Calculated properties

Within LAK on r2SCAN geometries, an O atom (neighbours Ga at 1.85 Å (which has 4 O), Zn at 1.97 Å (4 O), Zn at 1.98 Å (4 O); 6.16 Å from the defect) at an O vacancy holding one H (charge 0; as H on metal; the missing O was bonded to 3 In and 1 Zn; nearest metals In at 2.1 Å, Zn at 2.3 Å, In at 2.5 Å, In at 2.8 Å and Ga at 3.0 Å) in InGaZnO₄ with an amorphous structure (remark: not checked against measurements; a learned potential made the glass; this form is never the stable one in HSE06) is found to have a ¹⁷O isotropic hyperfine coupling constant of -69.4 MHz, a smallest-magnitude principal value of the ¹⁷O hyperfine tensor of -58.8 MHz, a principal ¹⁷O hyperfine coupling constant of intermediate magnitude of -59.1 MHz and a ¹⁷O hyperfine tensor eigenvalue of greatest magnitude of -90.3 MHz.